Compound & Theory & Remark & Electronic energy change of the reaction, ΔE [eV] & Gibbs free energy of reaction at 200 °C and 1 bar partial pressure of each gas [eV] & Gibbs free energy of reaction at 300 °C and 1 bar partial pressure of each gas [eV] & Gibbs free energy of reaction at 400 °C and 1 bar partial pressure of each gas [eV] \\
\hline
TiBr₄(g) + 2 SiHCl₃(g) + 4 H₂(g) → TiSi₂(s) + 4 HBr(g) + 6 HCl(g) & RPBE//rev-vdW-DF2 & this method missed its lab check, putting depositions too far uphill & 7.47 & 5.39 & 4.97 & 4.56 \\
reaction IrCp(CO)2(g) + 1/2 H2(g) → Ir(s) + CpH(g) + 2 CO(g) & optB88-vdW//rev-vdW-DF2 & this method missed its lab check, putting depositions too far uphill & 1.11 & -0.01 & -0.24 & -0.46 \\